Simulation summary

With HSE06 ΔSCF on r2SCAN+rVV10 geometries, we obtain for an O atom (in C13H17O4Zr; bonded to 2 O) of the adsorbed product of the step O-Zr(MeCp)2(OMe)* + O3 → O-Zr(MeCp)(OMe)(MeCpO3)* (earlier: Zr(MeCp)2Me(OMe) binds at O-H and loses Me as CH4) on α-cristobalite SiO$_2$(101) with 4.9 Q³ silanols/nm² (adsorbate coverage of 0.61 per nm²) (remark: its lab check passed, but had no case like this; the product may have lower forms; less sure, as electrons probably drifted into a level that the hole pulls down) a core-level O 1s binding energy (from the vacuum level of the adsorbate-free surface, calibrated to one measured line) of 540.66 eV and a core-level O 1s binding-energy shift (relative to the substrate's own line) of 2.71 eV. With LDA on r2SCAN+rVV10 geometries, we obtain for an unsupported (111) nanosheet comprising 3 cationic layers of orthorhombic Pca21-HfO$_2$ (polar c axis, 4 O replaced with F (2 F per O) on each face of a 45 Å² surface cell) (remark: not checked against measurements; includes the effect of the field from its faces' net charge; it may have no barrier to the lower form; only metastable) an excess energy per surface area (mean of both faces, relative to the crystal and free HF and H2O at 0 K) of -0.944 J/m², an energy relative to the bulk monoclinic (P21/c) phase and free HF and H2O at 0 K of -392.5 meV per cation and an energy change from the bare film (per O replaced by 2 F, taking up HF and giving off H2O, negative if favorable) of -1.775 eV.